{"formula": "W5Ta4Al", "sg": "P4/mmm", "xc": "LDA (VWN)", "density of states within about 0.2 eV of the Fermi level [states/eV per atom]": 0.725}
{"formula": "Ta3NbRu4", "sg": "I4/mmm", "case": "+1.6% uniaxial strain along [110]", "xc": "rev-vdW-DF2", "density of states within about 0.2 eV of the Fermi level [states/eV per atom]": 0.864}
{"formula": "In2Au4SbBi", "sg": "Fmmm", "xc": "GGA-PBEsol", "remark": "doubtful", "density of states within about 0.2 eV of the Fermi level [states/eV per atom]": 0.432}
{"formula": "InFe6Si", "sg": "R-3m", "case": "ferromagnetic configuration", "xc": "TASK", "density of states within about 0.2 eV of the Fermi level [states/eV per atom]": 0.666, "spin polarisation near the Fermi level [%]": -59.33, "largest spin moment on one atom [μB]": 2.698}
{"formula": "Ag", "case": "-0.75% equibiaxial strain in (111)", "xc": "MS-PBEl", "density of states within about 0.2 eV of the Fermi level [states/eV per atom]": 0.261, "mean Fermi velocity [10⁵ m/s]": 14.38}
{"formula": "Ru2Cr", "sg": "C2/m", "case": "(001) plane strained biaxially by +2.4%, remaining dimensions unchanged", "xc": "BLYP", "density of states within about 0.2 eV of the Fermi level [states/eV per atom]": 1.099}
{"formula": "MnNiSeS", "sg": "Pmm2", "case": "+2% uniaxial strain along [010], other dimensions held", "xc": "rev-vdW-DF2", "density of states within about 0.2 eV of the Fermi level [states/eV per atom]": 0.620, "mean Fermi velocity [10⁵ m/s]": 2.780, "energy relative to the unstrained cell [meV/atom]": 3.051, "uniaxial stress, positive in tension [GPa]": 2.907}
{"formula": "WNbS4", "sg": "Cm", "xc": "GFN1-xTB (tight binding)", "density of states within about 0.2 eV of the Fermi level [states/eV per atom]": 0.720}
{"formula": "Ti2Cu2GeSiSb2", "sg": "P-4m2", "xc": "r²SCAN", "density of states within about 0.2 eV of the Fermi level [states/eV per atom]": 0.283, "shear modulus (Hill average) [GPa]": 53.35, "Young's modulus (Hill average) [GPa]": 137.2, "elastic constant C11 [GPa]": 184.9, "elastic constant C12 [GPa]": 89.01, "elastic constant C13 [GPa]": 78.73}
{"formula": "CuTi4Al5", "sg": "P4/mmm", "case": "+1.5% shear strain between [001] and [110]", "xc": "TASK", "density of states within about 0.2 eV of the Fermi level [states/eV per atom]": 0.590}
{"formula": "InPd3", "sg": "Pm-3m", "case": "uniaxial strain ε = -0.8% along [111]", "xc": "r²SCAN", "density of states within about 0.2 eV of the Fermi level [states/eV per atom]": 0.753, "mean Fermi velocity [10⁵ m/s]": 3.709, "energy relative to the unstrained cell [meV/atom]": 0.562, "uniaxial stress, positive in tension [GPa]": -1.420}
{"formula": "Ir6AgNi", "sg": "P4/mmm", "case": "constrained to the PtAgIr6 lattice", "xc": "HSE12s", "remark": "doubtful: the run may have ended in a false, metastable or unconverged electronic or spin state", "density of states within about 0.2 eV of the Fermi level [states/eV per atom]": 0.602, "spin polarisation near the Fermi level [%]": -28.05, "largest spin moment on one atom [μB]": 1.373}
{"formula": "TaFeBa2O6", "sg": "P4/mmm", "xc": "LDA", "remark": "not the ground state", "density of states within about 0.2 eV of the Fermi level [states/eV per atom]": 0.250, "spin polarisation near the Fermi level [%]": -49.82, "largest spin moment on one atom [μB]": 3.266}
{"formula": "TiCo2Al", "sg": "P4/mmm", "xc": "HSE12", "density of states within about 0.2 eV of the Fermi level [states/eV per atom]": 0.340, "mean Fermi velocity [10⁵ m/s]": 4.749}
{"formula": "TiHf3N2", "sg": "Amm2", "case": "+0.5% equibiaxial strain in (001)", "xc": "HSE06", "density of states within about 0.2 eV of the Fermi level [states/eV per atom]": 0.311}
{"formula": "Al3In2NSb4", "sg": "R3m", "case": "constrained to the In2Ga3NSb4 lattice", "xc": "GGA-PBEsol", "density of states within about 0.2 eV of the Fermi level [states/eV per atom]": 0.185}
{"formula": "GeSnO2Br2", "sg": "P4mm", "xc": "r²SCAN", "density of states within about 0.2 eV of the Fermi level [states/eV per atom]": 0.498}
{"formula": "GeSn8C", "sg": "R3m", "case": "at a pressure of 1.5 GPa", "xc": "r²SCAN", "density of states within about 0.2 eV of the Fermi level [states/eV per atom]": 0.204}
{"formula": "VW2S3Se3", "sg": "Cm", "case": "-3% equibiaxial strain in (100)", "xc": "rev-vdW-DF2", "density of states within about 0.2 eV of the Fermi level [states/eV per atom]": 0.420, "energy relative to the unstrained cell [meV/atom]": 16.13, "mean in-plane stress, positive in tension [GPa]": -4.651}
{"formula": "V5CoSi2", "sg": "P-4m2", "xc": "HSE06", "density of states within about 0.2 eV of the Fermi level [states/eV per atom]": 0.504}
{"formula": "Bi4Cu2Ba", "sg": "Cmmm", "case": "(010) plane strained biaxially by +1.6%, remaining dimensions unchanged", "xc": "r²SCAN+D3(BJ)", "density of states within about 0.2 eV of the Fermi level [states/eV per atom]": 0.470, "energy relative to the unstrained cell [meV/atom]": 4.317, "mean in-plane stress, positive in tension [GPa]": 1.720}
{"formula": "InTi", "sg": "P4/mmm", "xc": "EV93", "density of states within about 0.2 eV of the Fermi level [states/eV per atom]": 1.275, "mean Fermi velocity [10⁵ m/s]": 2.654}
{"formula": "In2Ir2Rh4BC", "sg": "I4/mmm", "case": "constrained to the Rh4Ni2In2BC lattice", "xc": "rMGGAC", "density of states within about 0.2 eV of the Fermi level [states/eV per atom]": 0.466}
{"formula": "Mo4V5", "sg": "P-3m1", "xc": "r²SCAN+SOC", "density of states within about 0.2 eV of the Fermi level [states/eV per atom]": 0.868}